| Crystal | Case | Method | Remark | ²H quadrupole coupling constant C_Q [MHz] | EFG asymmetry parameter η |
|---|---|---|---|---|---|
| InGaZnO4 in the amorphous state | H atom (of a hydroxyl; nearest O at 0.983 and 1.71 Å; its O has Zn at 1.97 Å (which has 4 O), Zn at 2.15 Å (5 O), Ga at 2.18 Å (6 O)) at interstitial H (charge -1; as a hydroxyl; nearest metals Zn at 2.5 Å, Ga at 2.6 Å, Ga at 2.6 Å, Zn at 2.7 Å and In at 3.0 Å) | LAK on r2SCAN geometries | such values missed their lab check, which had only other elements; a learned potential made the glass; it may ionize in a larger cell; metals trap two of the electrons, and in HSE06 such forms are almost never as stable as charge +1; includes a lasting rearrangement of the glass | 0.229 | 0.02 |